First-principles data

We ran PBEsol on r²SCAN+rVV10 geometries on a free-standing (101) film of 6 cation layers cut from tetragonal (P42/nmc) HfO2 (indexed on a 3.6 × 3.6 × 5.2 Å cell, with 2 H2O taken up on each face, doped with 2 Gd for Hf and 1 O vacancy per 45 Å² cell, dopants in the middle layers) (remark: not checked against measurements; the doped film is only metastable) and found that its solution energy (taking up bixbyite Gd2O3 and giving off monoclinic HfO2) is -0.467 eV per Gd.
When a free-standing (111) film of 6 cation layers cut from monoclinic (P21/c) Hf0.5Zr0.5O2 (Hf and Zr in alternate planes, bare, doped with 2 Gd for Hf and 1 O vacancy per 49 Å² cell, dopants in the middle layers) is calculated with one-shot HSE06 on r²SCAN+rVV10 orbitals and geometries (remark: not checked against measurements), the solution energy (taking up bixbyite Gd2O3 and giving off monoclinic HfO2) is 0.648 eV per Gd.